Relaxed structures from a DFT study of a Si vacancy near the interface of SiO2 on 4H-SiC(1-100)

They can include metastable forms and reference structures, such as a clean host or a free molecule. Learned potentials proposed many of the starting structures, and made any amorphous part.

A periodic cell (C80H4O69Si111, charge -2), relaxed in r2SCAN:
264
Lattice="12.3112 0 0 0 10.0772 0 -0.1149 0.7693 25.09" pbc="T T T"
Si 7.611 5.16 0.207
Si 4.525 5.304 0.177
C 7.756 7.055 0.205
C 1.487 7.187 0.249
C 4.601 7.213 0.15
H 3.038 10.042 0.192
Si 1.466 5.295 0.327
Si 10.735 5.111 0.362
C 10.745 6.996 0.379
C 6.046 4.597 1.048
Si 6.092 2.687 1.145
Si 3.017 2.785 1.139
C 9.144 4.526 1.138
Si 3.063 7.78 1.136
Si 6.188 7.827 1.059
C 9.287 9.55 1.112
C 6.064 9.65 1.06
Si 12.265 2.634 1.181
C 12.293 4.523 1.188
C 3.023 4.684 1.186
Si 9.208 7.755 1.205
Si 12.266 7.761 1.192
C 3.037 9.643 1.216
C 12.224 9.638 1.209
Si 9.124 2.655 1.257
Si 1.49 0.196 2.048
Si 4.638 0.217 2.013
C 1.512 2.089 2.044
C 4.531 2.113 2.009
Si 10.656 0.16 2.107
C 10.715 2.063 2.091
C 7.567 2.233 2.08
Si 6.12 5.232 2.873
Si 9.168 5.206 2.925
C 3.059 7.146 2.926
C 6.159 7.134 2.857
Si 12.275 5.198 2.957
Si 3.048 5.258 2.95
C 9.214 7.094 2.958
C 12.288 7.099 2.955
Si 1.508 2.706 3.823
Si 4.578 2.713 3.795
Si 7.632 2.684 3.811
Si 10.723 2.692 3.841
C 4.586 4.609 3.81
C 7.64 4.603 3.83
C 10.726 4.583 3.829
Si 10.739 7.733 3.838
Si 1.517 7.752 3.823
Si 4.623 7.77 3.775
Si 7.681 7.792 3.799
C 1.504 9.638 3.834
C 4.609 9.65 3.807
C 1.511 4.598 3.85
C 10.74 9.614 3.874
C 7.7 9.595 3.98
Si 3.064 0.188 4.691
Si 6.171 0.192 4.67
Si 9.185 0.178 4.725
Si 12.276 0.182 4.722
C 3.043 2.086 4.709
C 6.101 2.086 4.71
C 9.193 2.081 4.734
C 12.278 2.081 4.724
Si 1.506 5.229 5.618
Si 4.594 5.234 5.58
Si 7.658 5.237 5.591
Si 10.731 5.224 5.598
C 1.514 7.123 5.618
C 4.603 7.13 5.579
C 7.672 7.112 5.611
C 10.747 7.114 5.623
Si 3.044 2.707 6.472
Si 6.121 2.704 6.457
Si 9.204 2.704 6.488
Si 12.273 2.707 6.487
C 3.053 4.6 6.504
C 6.117 4.593 6.48
C 9.204 4.594 6.499
C 12.268 4.598 6.509
Si 3.065 7.747 6.478
Si 12.278 7.745 6.502
Si 6.144 7.758 6.47
Si 9.204 7.755 6.492
C -0.027 9.632 6.513
C 3.05 9.635 6.488
C 6.125 9.641 6.498
C 9.234 9.639 6.539
C 4.584 2.081 7.345
C 1.496 2.082 7.371
C 7.661 2.081 7.368
C 10.751 2.091 7.414
Si 1.51 10.264 7.375
Si 4.594 10.261 7.355
Si 7.674 10.261 7.367
Si 10.754 10.267 7.407
Si 6.122 5.229 8.234
Si 3.055 5.226 8.282
Si 9.207 5.231 8.264
Si 12.26 5.228 8.284
C -0.037 7.121 8.302
C 3.062 7.121 8.281
C 6.144 7.121 8.258
C 9.213 7.123 8.286
Si 1.487 2.699 9.132
Si 4.592 2.706 9.085
Si 7.662 2.708 9.123
C 7.654 4.597 9.112
Si 4.623 7.736 9.146
C 4.593 9.619 9.14
Si 10.75 2.715 9.19
C 1.489 4.59 9.163
C 4.607 4.596 9.182
C 10.727 4.607 9.226
Si 1.514 7.746 9.157
Si 7.675 7.751 9.156
Si 10.731 7.752 9.19
C 1.503 9.632 9.17
C 7.68 9.636 9.161
C 10.763 9.64 9.201
C 3.051 2.049 9.931
C 6.108 2.072 9.974
C 9.195 2.081 10.037
Si 3.06 10.229 10.016
Si 6.129 10.264 10.001
C -0.014 2.1 10.125
Si -0.021 10.272 10.095
Si 9.216 10.274 10.053
Si 1.483 5.237 10.923
Si 7.648 5.236 10.851
C 1.518 7.128 10.947
C 4.663 7.115 10.945
Si 4.647 5.222 10.985
Si 10.717 5.259 11.025
C 7.68 7.134 10.954
C 10.713 7.152 11.012
Si 3.034 2.7 11.621
Si 6.068 2.677 11.719
Si 9.208 2.687 11.801
C 3.032 4.588 11.76
C 9.121 4.564 11.789
Si 3.109 7.698 11.786
Si -0.029 7.764 11.822
Si 6.173 7.802 11.841
C 3.072 9.57 11.812
C 6.137 9.676 11.779
Si -0.016 2.755 11.934
C 6.206 4.551 11.872
C -0.046 4.65 11.942
Si 9.175 7.817 11.886
C -0.018 9.627 11.902
C 9.22 9.694 11.855
C 4.515 2.091 12.606
C 7.602 2.118 12.646
C 1.61 2.051 12.663
C 10.733 2.089 12.731
Si 1.567 10.224 12.699
Si 4.591 10.277 12.664
Si 7.648 10.329 12.684
Si 10.76 10.292 12.8
O 8.697 4.944 13.166
O 3.277 6.927 13.248
O 12.243 7.106 13.331
Si 7.152 4.448 13.528
Si 2.987 5.335 13.46
O 6.38 7.497 13.479
O 8.975 7.564 13.527
Si 0.082 5.506 13.622
H 10.665 2.48 13.755
O 7.308 2.837 13.903
O 2.121 2.52 13.969
Si 3.764 2.775 14.134
H 4.624 9.826 14.072
O 1.561 5.245 14.212
O 1.716 9.728 14.24
O 7.609 9.723 14.207
O 4 4.404 14.343
Si 7.654 8.093 14.348
O 10.818 9.832 14.382
O 11.382 5.091 14.815
O 6.647 5.12 14.878
O 4.198 2.08 15.504
Si 1.754 9.003 15.676
O 2.789 7.747 15.751
O 7.648 7.813 15.945
Si 11.183 9.411 15.905
O 0.232 8.518 15.978
Si 11.328 4.682 16.377
Si 6.104 5.166 16.393
O 11.017 3.094 16.463
O 5.072 6.418 16.462
O 9.953 8.672 16.618
O 11.515 0.615 16.816
Si 3.984 7.534 16.841
O 2.272 10.1 16.768
Si 4.187 2.844 16.93
O 5.476 3.792 16.975
O 2.945 3.866 17.1
O 10.111 5.45 17.094
O 4.62 9.036 17.101
O 0.439 4.932 17.152
O 7.41 5.275 17.291
Si 8.502 8.349 17.257
Si 11.694 2.035 17.486
O 0.934 2.426 17.722
Si 3.581 10.152 17.738
O 4.161 1.579 17.949
Si 1.526 3.933 17.854
Si 8.793 5.529 18.035
O 7.773 9.635 17.977
O 3.247 7.109 18.223
O 8.678 7.14 18.36
O 11.029 2.152 18.943
O 8.894 4.352 19.159
O 3.182 9.593 19.205
O 1.808 4.339 19.386
Si 8.02 10.196 19.523
Si 3.341 8.011 19.575
O 9.597 9.79 19.624
O 7.889 1.782 19.789
O 4.835 7.774 20.123
Si 8.553 3.244 20.34
O 11.71 8.163 20.337
O 2.094 7.592 20.48
O 7.014 9.308 20.483
Si 11.279 2.16 20.551
Si 10.679 9.368 20.756
Si 1.205 4.347 20.894
O 0.198 3.087 21.014
O 11.546 10.716 21.037
O 9.903 2.788 21.112
O 0.382 5.743 21.059
Si 0.615 7.35 21.089
Si 6.106 8.059 21.092
O 6.93 6.666 21.237
O 7.77 4.18 21.434
O 9.683 8.957 21.941
O 2.433 4.154 21.953
Si 7.797 5.646 22.182
O 9.241 6.42 22.331
O 5.45 8.315 22.527
O 0.62 7.915 22.579
Si 9.376 7.88 23.083
O 2.923 8.993 23.117
Si 2.733 4.518 23.515
Si 4.469 8.975 23.625
O 4.98 10.534 23.637
O 7.311 5.46 23.717
Si 1.4 8.81 23.671
O 0.738 10.31 23.692
O 7.632 0.908 23.829
O 4.08 5.43 23.752
O 10.471 0.894 23.864
O 1.441 5.43 23.906
O 7.992 8.219 23.89
H 10.688 5.445 24.044
O 10.656 8.098 24.048
Si 11.939 1.034 24.582
Si 6.165 1.145 24.554
Si 9.031 1.169 24.64
O 2.835 3.266 24.574
O 5.931 2.762 24.727
O -0.11 2.654 24.783
O 9.061 2.798 24.841

A periodic cell (C80H4O69Si111, charge -2), relaxed in r2SCAN:
264
Lattice="12.3112 0 0 0 10.0772 0 -0.1149 0.7693 25.09" pbc="T T T"
O 8.921 2.046 0.086
Si 7.619 5.167 0.226
Si 4.524 5.321 0.178
C 7.755 7.07 0.244
C 4.604 7.232 0.179
H 3.06 10.044 0.214
Si 1.468 5.304 0.329
C 1.488 7.2 0.262
Si 10.734 5.152 0.36
C 10.741 7.049 0.392
C 6.033 4.647 1.05
Si 3.023 2.782 1.126
C 9.161 4.578 1.141
Si 6.187 7.8 1.116
Si 12.293 2.649 1.182
C 12.293 4.539 1.181
C 3.026 4.685 1.179
Si 3.062 7.776 1.158
Si 12.271 7.764 1.21
C 3.07 9.637 1.234
C 12.205 9.635 1.24
Si 9.198 7.759 1.254
Si 6.088 2.782 1.364
C 9.029 9.64 1.39
C 6.352 9.679 1.363
Si 9.174 2.752 1.549
C 1.528 2.09 2.034
C 4.483 2.098 2.026
Si 1.5 0.199 2.064
Si 4.648 0.212 2.074
C 10.814 2.057 2.115
Si 10.673 0.18 2.16
C 7.686 9.989 2.213
Si 6.116 5.216 2.878
Si 9.172 5.2 2.928
C 3.054 7.128 2.934
C 6.139 7.104 2.885
Si 3.049 5.24 2.95
Si 12.276 5.186 2.959
C 9.222 7.081 2.982
C 12.288 7.088 2.961
Si 7.67 2.647 3.353
C 7.676 9.57 3.726
Si 1.52 2.693 3.822
Si 4.584 2.686 3.797
C 1.513 4.583 3.846
C 4.582 4.584 3.806
C 7.637 4.577 3.761
C 10.732 4.566 3.827
Si 1.515 7.737 3.83
Si 4.61 7.743 3.793
Si 7.668 7.709 3.815
C 1.504 9.624 3.839
C 4.593 9.621 3.833
Si 10.737 2.669 3.864
Si 10.747 7.717 3.852
C 10.746 9.594 3.893
Si 6.17 0.173 4.646
C 6.161 2.044 4.587
Si 3.057 0.173 4.704
Si 9.174 0.172 4.695
Si 12.281 0.171 4.733
C 9.198 2.032 4.688
C -0.009 2.065 4.731
C 3.046 2.067 4.711
Si 7.664 5.165 5.535
Si 1.51 5.205 5.614
Si 4.597 5.201 5.57
Si 10.737 5.195 5.592
C 1.516 7.1 5.618
C 4.6 7.098 5.583
C 7.675 7.066 5.598
C 10.754 7.086 5.626
Si 6.165 2.66 6.364
Si 9.2 2.658 6.426
C 6.128 4.551 6.444
Si -0.029 2.681 6.486
Si 3.053 2.681 6.465
C 3.057 4.573 6.498
C 9.207 4.554 6.47
C 12.275 4.572 6.505
Si -0.029 7.72 6.503
Si 3.066 7.72 6.479
Si 6.149 7.715 6.455
Si 9.204 7.709 6.479
C -0.024 9.605 6.51
C 3.051 9.607 6.487
C 6.152 9.6 6.451
C 9.205 9.591 6.487
C 7.67 2.046 7.334
C 4.616 2.051 7.295
Si 4.611 10.234 7.321
Si 7.677 10.233 7.343
C 1.507 2.056 7.368
C 10.75 2.061 7.392
Si 1.512 10.24 7.373
Si 10.742 10.24 7.372
Si 6.132 5.189 8.203
Si 9.21 5.192 8.237
C 6.15 7.085 8.24
Si 3.061 5.198 8.271
Si 12.266 5.2 8.275
C -0.031 7.093 8.298
C 3.066 7.093 8.276
C 9.216 7.088 8.27
Si 4.612 2.677 9.046
Si 1.495 2.673 9.122
Si 7.669 2.677 9.088
C 7.66 4.565 9.088
Si 4.632 7.707 9.129
Si 7.681 7.719 9.138
C 4.608 9.591 9.109
C 7.685 9.605 9.137
Si 10.753 2.685 9.166
C 1.496 4.564 9.153
C 4.617 4.567 9.158
C 10.731 4.578 9.208
Si 1.519 7.719 9.15
Si 10.732 7.722 9.175
C 1.508 9.605 9.161
C 10.758 9.611 9.17
C 3.069 2.024 9.904
C 6.119 2.044 9.949
C 9.198 2.053 10.014
Si 3.072 10.204 9.992
Si 6.137 10.238 9.977
Si 9.219 10.247 10.031
C -0.009 2.074 10.109
Si -0.022 10.247 10.072
Si 7.654 5.209 10.826
Si 1.49 5.213 10.909
C 1.524 7.104 10.938
C 4.67 7.09 10.929
C 7.686 7.108 10.938
Si 4.655 5.196 10.962
Si 10.721 5.233 11.004
C 10.716 7.127 10.998
Si 3.047 2.677 11.596
Si 6.076 2.654 11.693
C 3.042 4.566 11.741
Si 9.213 2.664 11.776
C 6.213 4.527 11.849
C 9.126 4.54 11.767
Si -0.026 7.741 11.807
Si 3.117 7.675 11.77
Si 6.18 7.779 11.825
C 3.083 9.547 11.79
C 6.144 9.654 11.757
C 9.225 9.671 11.835
Si -0.011 2.731 11.915
C -0.041 4.627 11.926
Si 9.179 7.793 11.872
C -0.017 9.604 11.881
C 1.62 2.029 12.639
C 4.526 2.07 12.586
C 7.608 2.098 12.623
Si 4.599 10.255 12.642
C 10.737 2.068 12.709
Si 1.573 10.201 12.672
Si 7.653 10.311 12.66
Si 10.764 10.273 12.78
O 8.703 4.925 13.143
O 3.284 6.908 13.235
O 12.247 7.086 13.318
Si 2.994 5.314 13.44
Si 7.158 4.429 13.505
O 6.386 7.485 13.466
O 8.977 7.55 13.517
Si 0.087 5.485 13.604
H 10.664 2.461 13.732
O 2.132 2.494 13.946
O 7.315 2.818 13.881
Si 3.774 2.756 14.111
H 4.631 9.807 14.052
O 1.567 5.223 14.192
O 1.721 9.703 14.212
O 7.614 9.716 14.185
O 4.008 4.385 14.324
Si 7.658 8.087 14.333
O 10.823 9.824 14.367
O 11.387 5.076 14.8
O 6.653 5.109 14.854
O 4.205 2.078 15.491
Si 1.758 9.005 15.66
O 2.787 7.744 15.758
O 7.651 7.83 15.937
Si 11.186 9.426 15.895
O 0.235 8.533 15.978
Si 11.328 4.699 16.368
Si 6.111 5.172 16.368
O 5.08 6.425 16.44
O 11 3.117 16.485
O 9.955 8.696 16.616
O 2.284 10.118 16.733
O 11.517 0.639 16.797
Si 3.994 7.54 16.835
Si 4.192 2.855 16.91
O 5.48 3.803 16.959
O 2.946 3.872 17.088
O 0.444 4.948 17.137
O 10.12 5.492 17.076
O 4.627 9.046 17.085
Si 8.5 8.38 17.246
O 7.419 5.29 17.262
Si 11.688 2.05 17.489
O 0.928 2.445 17.725
Si 3.587 10.168 17.71
Si 1.528 3.949 17.843
O 4.17 1.591 17.933
Si 8.797 5.562 18.01
O 7.782 9.673 17.968
O 3.284 7.118 18.233
O 8.666 7.168 18.348
O 11.027 2.149 18.95
O 8.902 4.391 19.14
O 3.175 9.617 19.176
O 1.808 4.369 19.373
Si 8.019 10.243 19.513
Si 3.334 8.044 19.571
O 9.59 9.824 19.639
O 7.893 1.832 19.782
O 4.807 7.828 20.178
Si 8.55 3.302 20.33
O 11.685 8.209 20.391
O 2.068 7.641 20.456
O 7 9.368 20.469
Si 11.27 2.202 20.556
Si 10.653 9.418 20.792
Si 1.206 4.383 20.882
O 0.198 3.124 21.004
O 11.512 0.692 21.088
O 9.9 2.854 21.108
O 0.38 5.777 21.051
Si 0.607 7.385 21.099
Si 6.082 8.153 21.124
O 6.88 6.75 21.312
O 7.764 4.256 21.411
O 2.434 4.189 21.941
O 9.646 9.035 21.978
Si 7.783 5.707 22.196
O 9.224 6.49 22.331
O 5.446 8.539 22.54
O 0.661 7.922 22.598
Si 9.352 7.939 23.108
O 2.92 9.108 23.184
Si 2.735 4.544 23.507
O 4.075 5.469 23.742
O 7.321 5.48 23.73
Si 1.39 8.844 23.698
Si 4.461 9.04 23.712
O 0.649 10.311 23.702
O 1.437 5.444 23.905
O 7.971 8.25 23.927
O 7.622 0.916 23.954
H 10.698 5.517 24.033
O 4.967 10.577 23.98
O 10.368 0.942 24.083
O 10.644 8.159 24.06
Si 11.909 1.052 24.64
O 2.853 3.282 24.553
Si 6.222 1.174 24.776
Si 8.95 1.23 24.85
O -0.105 2.665 24.779
O 6.053 2.778 24.97

A periodic cell (C80H4O69Si111, charge +1, net moment 1 μB), relaxed in r2SCAN:
264
Lattice="12.3112 0 0 0 10.0772 0 -0.1149 0.7693 25.09" pbc="T T T"
C 4.57 7.126 0.141
Si 7.618 5.128 0.187
Si 4.531 5.201 0.181
C 7.757 7.073 0.184
C 1.456 7.163 0.239
H 3.005 10.029 0.163
Si 1.468 5.274 0.309
Si 10.726 5.156 0.374
C 10.697 7.07 0.396
Si 6.13 7.765 0.969
Si 3.015 2.768 1.117
C 6.096 4.481 1.062
Si 3.028 7.721 1.118
Si 6.149 2.558 1.223
Si 12.287 2.649 1.157
C 9.137 4.524 1.15
C 12.29 4.538 1.177
C 3.03 4.651 1.19
Si 9.165 7.808 1.242
Si 12.26 7.753 1.205
C 3.017 9.602 1.174
C 12.211 9.629 1.224
Si 9.19 2.674 1.259
C 9.046 9.753 1.379
C 1.526 2.079 2.032
C 4.544 2.074 2.04
Si 1.467 0.191 2.061
Si 4.442 0.228 2.092
C 10.757 2.088 2.089
Si 10.717 0.205 2.154
C 7.72 1.893 2.165
C 7.999 0.346 2.332
C 6.156 7.162 2.796
Si 6.124 5.212 2.858
Si 9.185 5.218 2.927
C 3.052 7.135 2.911
Si 3.045 5.245 2.95
Si 12.286 5.204 2.957
C 9.216 7.111 2.957
C 12.289 7.104 2.957
C 7.718 9.732 3.693
Si 1.516 2.713 3.824
Si 4.579 2.725 3.834
C 1.516 4.599 3.845
C 4.595 4.614 3.799
C 7.648 4.595 3.793
C 10.733 4.603 3.825
Si 1.516 7.746 3.834
Si 4.607 7.742 3.768
Si 7.68 7.798 3.762
C 1.512 9.638 3.83
C 4.62 9.633 3.788
Si 7.68 2.7 3.868
Si 10.753 2.721 3.852
Si 10.756 7.739 3.854
C 10.755 9.629 3.885
Si -0.018 0.194 4.747
Si 3.046 0.198 4.714
Si 6.166 0.224 4.663
Si 9.228 0.211 4.747
C -0.019 2.091 4.72
C 3.05 2.09 4.709
C 6.12 2.104 4.702
C 9.225 2.1 4.749
C 7.672 7.163 5.548
Si 1.511 5.234 5.625
Si 4.597 5.24 5.588
Si 10.744 5.24 5.609
Si 7.665 5.252 5.578
C 1.519 7.129 5.611
C 4.608 7.135 5.556
C 10.754 7.128 5.618
C 6.157 9.652 6.438
Si -0.027 2.72 6.499
Si 3.049 2.719 6.488
Si 6.135 2.724 6.477
Si 9.221 2.729 6.516
C 3.061 4.608 6.495
C 6.131 4.614 6.462
C 9.206 4.619 6.485
C 12.275 4.608 6.503
Si 3.068 7.749 6.484
Si -0.023 7.753 6.515
Si 6.145 7.765 6.459
Si 9.213 7.761 6.489
C -0.017 9.642 6.51
C 3.064 9.64 6.476
C 9.218 9.647 6.504
C 4.598 2.093 7.332
Si 4.611 10.276 7.345
C 1.506 2.092 7.367
C 7.672 2.098 7.362
C 10.76 2.104 7.409
Si 1.518 10.275 7.388
Si 7.681 10.281 7.373
Si 10.76 10.282 7.407
Si 6.13 5.243 8.239
C 6.153 7.136 8.23
Si 3.062 5.235 8.29
Si 9.213 5.247 8.273
Si 12.268 5.238 8.294
C -0.03 7.131 8.293
C 3.071 7.13 8.266
C 9.214 7.138 8.264
Si 1.495 2.711 9.143
Si 4.601 2.718 9.092
Si 7.67 2.723 9.137
C 7.661 4.611 9.102
Si 4.632 7.746 9.141
C 4.611 9.63 9.111
C 7.686 9.649 9.142
Si 10.76 2.728 9.203
C 1.497 4.601 9.155
C 4.616 4.608 9.168
C 10.732 4.62 9.216
Si 1.522 7.754 9.161
Si 7.681 7.764 9.153
Si 10.736 7.762 9.19
C 1.514 9.641 9.159
C 10.763 9.651 9.18
C 3.061 2.06 9.921
C 6.117 2.084 9.967
C 9.203 2.094 10.031
Si 3.073 10.24 10.013
Si 6.137 10.278 10.001
C -0.007 2.11 10.119
Si -0.015 10.283 10.094
Si 9.222 10.288 10.055
Si 1.491 5.246 10.929
Si 7.652 5.248 10.855
C 1.526 7.137 10.936
C 4.672 7.126 10.925
C 7.686 7.147 10.935
Si 4.655 5.232 10.989
Si 10.725 5.27 11.03
C 10.717 7.163 10.996
Si 3.044 2.71 11.623
Si 6.073 2.688 11.725
Si 9.216 2.697 11.809
C 3.042 4.598 11.751
C 9.127 4.574 11.784
Si 3.119 7.708 11.78
Si -0.024 7.775 11.817
Si 6.179 7.813 11.834
C 3.084 9.579 11.794
C 6.144 9.686 11.765
C 9.225 9.705 11.841
Si -0.008 2.765 11.942
C 6.212 4.561 11.863
C -0.039 4.661 11.935
Si 9.18 7.829 11.88
C -0.012 9.637 11.886
C 4.522 2.099 12.599
C 7.609 2.126 12.641
C 1.619 2.058 12.658
C 10.741 2.097 12.728
Si 1.576 10.23 12.696
Si 4.599 10.286 12.66
Si 7.654 10.337 12.683
Si 10.766 10.3 12.799
O 8.701 4.954 13.155
O 3.295 6.934 13.232
O 12.243 7.115 13.317
Si 7.158 4.458 13.534
Si 2.999 5.344 13.462
O 6.385 7.498 13.459
O 8.976 7.568 13.51
Si 0.086 5.518 13.626
H 10.672 2.485 13.754
O 7.31 2.845 13.893
O 2.129 2.53 13.958
Si 3.773 2.779 14.137
H 4.634 9.823 14.062
O 1.57 5.259 14.201
O 1.729 9.716 14.223
O 7.611 9.722 14.195
O 4.012 4.407 14.333
Si 7.656 8.091 14.341
O 10.819 9.822 14.365
O 11.383 5.094 14.807
O 6.648 5.132 14.874
O 4.21 2.069 15.494
O 2.792 7.734 15.738
Si 1.758 8.992 15.667
O 7.646 7.804 15.933
Si 11.184 9.4 15.893
O 0.233 8.509 15.956
Si 11.334 4.681 16.371
Si 6.107 5.157 16.395
O 11.018 3.093 16.454
O 5.071 6.402 16.469
O 9.95 8.666 16.605
O 11.515 0.607 16.798
Si 3.98 7.519 16.834
O 2.274 10.089 16.758
Si 4.201 2.829 16.926
O 5.49 3.775 16.968
O 2.957 3.851 17.082
O 0.451 4.927 17.135
O 10.124 5.45 17.099
O 4.618 9.016 17.107
Si 8.501 8.341 17.242
O 7.42 5.264 17.283
Si 11.696 2.027 17.465
O 0.934 2.417 17.714
Si 3.581 10.142 17.73
Si 1.535 3.919 17.825
O 4.168 1.564 17.945
Si 8.799 5.529 18.024
O 7.764 9.627 17.962
O 3.231 7.093 18.216
O 8.674 7.139 18.355
O 11.026 2.125 18.929
O 8.894 4.361 19.168
O 3.179 9.582 19.203
O 1.817 4.322 19.366
Si 8.008 10.194 19.494
Si 3.324 8.001 19.556
O 9.581 9.781 19.623
O 7.882 1.774 19.784
O 4.81 7.748 20.14
Si 8.559 3.232 20.316
O 11.694 8.146 20.321
Si 11.276 2.144 20.527
O 2.086 7.591 20.491
O 7.006 9.303 20.478
Si 10.673 9.359 20.73
Si 1.201 4.318 20.854
O 0.199 3.061 21.011
O 9.901 2.771 21.106
O 0.382 5.714 21.05
Si 0.599 7.321 21.051
Si 6.104 8.048 21.052
O 11.529 10.704 21.057
O 6.937 6.665 21.249
O 7.775 4.155 21.444
O 2.43 4.118 21.936
O 9.694 8.948 21.946
Si 7.804 5.624 22.154
O 9.252 6.391 22.346
O 5.466 8.319 22.52
O 0.566 7.864 22.567
Si 9.399 7.855 23.059
O 2.877 8.924 23.108
Si 2.735 4.473 23.477
Si 1.342 8.761 23.637
Si 4.411 8.836 23.594
O 7.312 5.447 23.714
O 0.694 10.271 23.7
O 4.101 5.361 23.757
O 4.893 10.394 23.833
O 1.461 5.398 23.906
O 8.014 8.171 23.9
O 10.398 0.79 24.047
O 7.6 10.795 24.012
H 10.665 5.519 24.052
O 10.658 8.101 24.062
Si 11.931 1.011 24.601
O 2.851 3.23 24.569
Si 6.128 0.857 24.702
Si 8.985 1.191 24.737
O 12.175 2.633 24.773
O 8.99 2.818 24.835
O 5.955 2.46 24.92
